Calculated properties

With r2SCAN, we obtain for Mo3ReSi8 (P4/mmm) a shear modulus of 181.8 GPa and a Young's modulus of elasticity of 430 GPa.

With PBE, we obtain for cubic Be5B7 (No. 215) a shear modulus of 196 GPa and a Young's modulus of elasticity of 442 GPa.

With r2SCAN, we obtain for CsHg4As3 (P4/mmm) a shear modulus of 6 GPa and a Young's modulus of elasticity of 16 GPa.

Calculations on tetragonal KLaTe4 (No. 125) with r2SCAN+rVV10 yield a shear modulus of 18 GPa and a Young's modulus of elasticity of 44 GPa.

With r2SCAN+rVV10, we obtain for monoclinic Pb2O3 (No. 14) a shear modulus of 39 GPa and a Young's modulus of elasticity of 101 GPa.

Calculations on tetragonal ZrNi2Al5 (No. 139) with r2SCAN yield a shear modulus of 95 GPa and a Young's modulus of elasticity of 230 GPa.

With r2SCAN, we obtain for LiSc3Al2 (P4/nmm) a shear modulus of 44 GPa and a Young's modulus of elasticity of 108 GPa.

Calculations on hexagonal ScNiGe (No. 194) with r2SCAN yield a shear modulus of 60 GPa and a Young's modulus of elasticity of 155 GPa.

Calculations on triclinic CsPSO6 (No. 1) with r2SCAN+rVV10 yield a shear modulus of 10 GPa and a Young's modulus of elasticity of 25 GPa.

With r2SCAN, we obtain for Ac2AgIn (P4/mmm) a shear modulus of 20 GPa and a Young's modulus of elasticity of 52 GPa.

With r2SCAN, we obtain for pyrite-type PdSe2 a shear modulus of 14 GPa and a Young's modulus of elasticity of 39 GPa.

With r2SCAN+rVV10, we obtain for tetragonal TlAuTe2 (No. 127) a shear modulus of 10 GPa and a Young's modulus of elasticity of 27 GPa.

Calculations on tetragonal Bi2ZnB2O7 (No. 113) with r2SCAN+rVV10 yield a shear modulus of 64 GPa and a Young's modulus of elasticity of 165 GPa.

With r2SCAN, we obtain for monoclinic IrAu4Zn5 (No. 10) a shear modulus of 22 GPa and a Young's modulus of elasticity of 64 GPa.

Calculations on tetragonal EuRh2As2 (No. 139) with r2SCAN yield a shear modulus of 29.5 GPa and a Young's modulus of elasticity of 79 GPa.

Calculations on Li2MoReAl2 (P4/nmm) with r2SCAN yield a shear modulus of 46 GPa and a Young's modulus of elasticity of 107 GPa.